DFT results

r2SCAN predicts that cubic MoBaO3 has a net magnetic moment of 0.00 μB/atom. r²SCAN+rVV10 with HSE06 band edges predicts that La on Ca's site in BaCaMgSbP (Cmc21) (in the growth that favours it most) has a formation energy with Fermi level in mid gap of 0.05 eV. r²SCAN+U gives a (001) slab of VHfO4 (C2/m) (O termination above O and HfV) a surface energy of 0.94 J/m2. r2SCAN predicts that a neutral vacant boron site in La3B2N5 (P2_1/c) (Wyckoff 4e, x = 0.44, y = 0.14, z = 0.53, boron-rich growth conditions) has a formation energy of 5.18 eV. r²SCAN+U gives a (11-20) slab of MnZnBaF6 (P312) (F termination above F and F, from the bulk band edges) an ionization energy of 5.86 eV. r²SCAN with HSE06 band edges predicts that an interstitial hydrogen atom in keutschite (Cu2AgAsS4) (remark: further charges may be stable) has a transition level above valence band (+1/-1) of 0.66 eV and a transition level below conduction band (+1/-1) of 0.53 eV. r2SCAN predicts that a (10-10) slab of GaNb4C3 (P6_3/mmc) (Ga (out of Nb2GaC2) termination above 2 Nb (out of Nb4C2), 2 C (out of Nb2GaC2), Nb2Ga (out of Nb2GaC2), Nb2C2 (out of Nb4C2), Nb2C2 (out of Nb2GaC2) and Nb2GaC2) has an outer atoms move out from slab middle (Ga) of -0.15 Å. r2SCAN predicts that a (10-12) slab of LaSiO3F (P-62c) (F termination above SiO2) has a surface energy of 1.58 J/m2.